First-principles data

Compound & Case & Method & Result \\
\hline
fluorinated monoclinic HfO2 (001) bearing 7.6 bridge-bonded F/nm², then modified by 5.7/nm² substitutions of 2 F for an O & recoil ejection of F from the surface, kick along the outward normal to the F atom, which has 3 F-Hf bonds to the surface and lies 2.37 Å below the highest atom, 1.06 nm² cell at 0 K, one trajectory after a recoil of 16.62 eV & r²SCAN molecular dynamics & rise of the F (at 4.18 fs) 0.54 Å; rise of the F (at 8.55 fs) 1.08 Å; rise of the F (at 12.65 fs) 1.51 Å; rise of the F (at 18.45 fs) 2.01 Å; rise of the F (at 25.92 fs) 2.53 Å; rise of the F (at 34.25 fs) 3.02 Å \\
hydroxylated α-Al2O3(0001), with 15.3 bridging OH per nm², then modified (added HF: 0.7 per nm²) & recoil ejection of F from the surface, kick along the outward normal to the F atom, which has 2 F-Al bonds to the surface and lies 3.22 Å below the highest atom, 1.37 nm² cell at 0 K, one trajectory after a recoil of 9.583 eV & r²SCAN molecular dynamics & rise of the F (at 46.32 fs) 3.58 Å; rise of the F (at 53.54 fs) 4.02 Å \\
monolayer of MoS2, then modified (added F: 1.4 per nm²) & recoil ejection of F from the surface, kick along the outward normal to the F atom, which has 1 F-S bond to the surface and is outermost, 1.40 nm² cell at 0 K, one trajectory after a recoil of 2.715 eV & r²SCAN molecular dynamics & rise of the F (at 10.26 fs) 0.51 Å; rise of the F (at 23.44 fs) 1.04 Å; rise of the F (at 40.62 fs) 1.57 Å; rise of the F (at 60.23 fs) 2.07 Å; rise of the F (at 79.84 fs) 2.54 Å \\